We ran LAK on r²SCAN geometries on the F-43m SiGe host with boron incorporated at 3.12% of the germanium lattice positions (7.3×10²⁰ cm⁻³) (ordered alloy, periodically repeated neutral dopants, lattice constants fixed at the undoped r2SCAN values, no SOC) (remark: the same calculation in HSE06 missed its lab check) and found that its m*_opt (holes) is 0.338 m₀ and its bare plasma energy is 1.73 eV. We ran PBEsol on a foreign Au atom on the (111) crystal face of Ni (Fm-3m, No. 225) (Au adatom bound to the {100}-microfaceted (A) step of unreconstructed (557), terrace width 12.0 Å, Au spacing 7.3 Å along the step) and found that its Au site moment, m(Au) is 0.0 μB. When the second saddle point along the reaction coordinate for Si–Ge cleavage by H2F3⁻ in water (SiGe modeled as a Si(GeH3)(OH)2-GeH3 cluster) (3 further explicit waters, etchant at 1 mol/L, associative path; at this point: 2 H transfers) is calculated with B3LYP-D4/C-PCM, the length of the Si–Ge bond to the leaving group is 2.402 Å and the imaginary frequency (absolute value) is 558 cm^-1. When an In atom (bonded to 5 O; to 4 O without the defect; 3.20 Å from the defect) at an O vacancy (charge +2; the missing O was bonded to 3 In; nearest metals In at 2.3 Å, In at 2.5 Å, In at 3.0 Å, In at 3.2 Å and In at 3.5 Å) in non-crystalline In–Ga–Zn oxide with [In]:[Ga]:[Zn] = 10:1:1 is calculated with r2SCAN (remark: such values missed their lab check, which had only other elements; a learned potential made the glass), the ¹¹⁵In NQCC (C_Q) is 244 MHz and the quadrupolar asymmetry is 0.29. We ran r²SCAN+rVV10 on a surface Al atom (bonded to 9 Al, and to Cl of the adsorbate; 0.2 Å above the adsorbate-free surface's top heavy atom) beside reacted SiH2Cl2 (split into ClH2Si (on Al) and Cl (on Al)) on bare Al(111) (coverage 0.91 per nm²) (remark: other products may be lower) and found that its shortest Al–Al bond length is 2.80 Å, its Al-Al bond length (max) is 2.97 Å and its distance from surface Al to the bonded Cl atom of the adsorbate is 2.53 Å. When the reaction O-H* + HfCp2Cl2 → O-Hf(C5H5)Cl2* + CpH (HfCp2Cl2 = dichlorobis(cyclopentadienyl)hafnium) on amorphous HfO2 with 6.7 OH per nm² (1.19 nm² cell) is calculated with r²SCAN+rVV10 (remark: not checked against measurements; one patch of a glass that a learned potential made), the reaction energy from the separated reactants to the adsorbed products is -1.81 eV, the E(separated products) − E(separated reactants) is -1.41 eV and the energy cost of desorbing the volatile by-product is 0.40 eV. We ran ωB97M-V/C-PCM//B3LYP-D4 on the Ge(GeH3)2(SiH3)-H + HO2⁻ reaction (Ge-H oxidation in water, cluster model of SiGe) (one-step oxidation pathway at c_etchant = 1 M, model with 3 additional explicit H₂O) (remark: this method missed its lab check; the change with temperature is unreliable; B3LYP-D4 and ωB97M-V disagree, so the saddle may be misplaced; probably too high, as this functional overestimates saddles with a long O-O bond; ωB97M-V's barriers for Ge and SiGe are far above those from measured etch rates) and found that its log10 of the reaction rate per bond in 1/s from the Eyring equation at 80 °C with 1 M etchant is -8.3. We ran optB88-vdW//r²SCAN+rVV10 on the reaction Ru(chd)(CO)2* + H2 → Ru(chd)(CO)2(H2) (which leaves the surface) on methylated amorphous SiO2 (a model of SiOCH), with 2.8 Si-CH3 and 1.4 OH per nm², carrying the product of Ru(chd)(CO)3 → Ru(chd)(CO)2* + CO (supercell area of 1.45 nm²) (remark: not checked against measurements; one patch of a glass that a learned potential made; the slab may have a lower form) and found that its reaction barrier from the adsorbed state is 0.36 eV, its energy of the transition state with respect to the separated reactants is 0.23 eV, its reaction energy from the separated reactants to the adsorbed products is -0.27 eV, its E(separated products) − E(separated reactants) is 0.42 eV and its energy cost of desorbing the volatile by-product is 0.69 eV. We ran ωB97M-V//ωB97X-D3(BJ) on the gas-phase dissociation C2F5Br⁻ → CF2BrCF2⁻ (as loosely held pieces) + F (parent molecule: bromopentafluoroethane) (remark: not checked against measurements) and found that its 0 K dissociation energy is 3.47 eV. When w-AlN:In with In at 8.33% of cation sites ((0001) thin film under 0% biaxial strain, one quasirandom Al44In4N48 supercell) is calculated with r2SCAN (remark: the same calculation in r2SCAN+rVV10 missed its lab check), the electromechanical coupling coefficient k_t² is 5.9 %. We ran harmonic transition-state theory on rev-vdW-DF2 on *CH3I → *CH3 + *I on C54-TiSi2(111) (Si-terminated) (remark: this method missed its lab check on barriers) and found that its log10 of the forward rate constant in s⁻¹ at 200 °C is 5.2, its log10 of the forward rate constant in s⁻¹ at 300 °C is 6.5, its log10 of the forward rate constant in s⁻¹ at 400 °C is 7.4, its common logarithm of the rate constant of the back reaction in s⁻¹ per site, at 300 °C and unit coverages is -3.0 and its log10 of the reaction probability per incident gas molecule at 300 °C is -4.1. When a single Pt adatom on Pt(111) under 1.5% of biaxial compression is calculated with PBEsol (remark: the same calculation in r2SCAN+rVV10 missed its lab check on metal adatoms), the adsorption energy relative to the free atom (negative = bound) is -4.877 eV. When a freestanding (101)-oriented ZrO2 thin film 8 cation layers thick, cut from the ferroelectric orthorhombic Pca2_1 phase (polar direction c, 37 Å² surface cell with 1 F⁻ attached to the positive face and 1 O exchanged for F on the negative face) is calculated with r²SCAN+rVV10 (remark: not checked against measurements), the in-plane surface stress τ in the direction of the 5.06 Å cell vector (positive in tension) is 0.31 N/m, the surface stress f_⊥ (perpendicular to the 5.06 Å cell edge, positive for tension) is 4.82 N/m and the absolute value of the shear surface stress τ_xy with x parallel to the 5.06 Å lattice vector is 0.53 N/m. When the etch step (*Si)2(*SiF)SiF + H(g) → (*Si)2SiHF + *SiF• (H• breaking the Si-Si dimer bond) on Si(100)-(2×1) slab fully F-capped at the dimers, one F per dimer atom (cell area 1.18 nm²) is calculated with ωB97M-V//r²SCAN+rVV10 with a CCSD(T) cluster correction (remark: not checked against measurements), the energy of the product relative to the separated reactants is -1.37 eV. We ran ωB97M-V//r²SCAN+rVV10 on the etch step *TiF + HF(g) → *TiF-F + H (on 1 OH) (HF splitting its H-F bond; once the site has reacted with 1 HF) on clean anatase TiO2 (001) slab (cell area 1.28 nm²) (remark: not checked against measurements; other bonds change too) and found that its ΔE of the same dissociation (separated reactants → most stable product found, not necessarily bonded as written) is -0.99 eV. We ran HSE06 on r²SCAN geometries on an O atom (neighbours Ga at 1.85 Å (which has 4 O), Zn at 1.90 Å (5 O), Zn at 1.92 Å (3 O); 2.61 Å from the defect) at an O vacancy holding two H (charge +1; as two H on metals; the missing O was bonded to 1 Ga and 2 Zn; nearest metals Zn at 1.8 Å, Ga at 2.2 Å, Zn at 2.5 Å, Zn at 3.3 Å and Ga at 3.7 Å) in low-density amorphous InGaZnO4 (5.53 g/cm³) (remark: a learned potential made the glass; the structure isn't a minimum in HSE06; this form is never the stable one in HSE06) and found that its atomic s spin population ρ_s in the PAW sphere is 0.004 electrons and its p-projected spin density integrated over the atomic PAW sphere is 0.137 electrons.